Calculated properties

| crystal | symmetry | system | functional | remark | result |
|---|---|---|---|---|---|
| LiTaO2 | P-6m2 | - | WC | doubtful: it includes the strain energy of another functional's geometry | energy relative to the ordered P63/mmc structure 616.9 meV atom⁻¹ |
| Rh7Tl | Fm-3m | - | PET-OMat-S (machine-learned potential) | - | VRH shear modulus G 103.1 GPa; modulus of elasticity (Hill average) 267.0 GPa; elastic constant C11 310.0 GPa; elastic constant C12 170.0 GPa; elastic constant C44 133.7 GPa; polycrystalline Poisson's ratio ν (Hill average) 0.295 |
| X2-Sc2SiO5 | C2/c | +1.5% biaxial strain in the (001) plane | GW (G0W0@r2SCAN) | - | calculated E_g (direct) 7.071 eV |
| FeCaF₅ | Immm, No. 71 | - | r²SCAN | doubtful | hole effective mass (harmonic mean over directions) 2.215 m_e |
| C₈H₁₀FNO | P1̄, No. 2 | - | DFT-LDA | doubtful | hole effective mass (harmonic mean over directions) 8.486 m_e |
| C4H6O4 | P21/c | - | r2SCAN+D3(BJ) | - | VRH shear modulus G 5.24 GPa; modulus of elasticity (Hill average) 13.68 GPa; polycrystalline Poisson's ratio ν (Hill average) 0.306 |
| Ti3Al | P63/mmc | +2.4% biaxial strain in the (10-10) plane | r²SCAN | - | strain energy per atom 12.99 meV atom⁻¹; average in-plane normal stress (+ tensile, − compressive) 5.174 GPa |
| MoTiP₂ | P6₃/mmc, No. 194 | - | GGA-PBEsol | - | formation enthalpy -1.0 eV atom⁻¹ |